Computed values

Calculations on 1T-TiSe$_2$ (-0.5% (0001) biaxial strain) with PBE+D3(BJ) yield a lowest optical phonon frequency at Γ (imaginary shown as negative) of 140.4 1/cm.
With PBE, we obtain for Ga8P7As in R3 a volume of 19.8 Å³ per atom.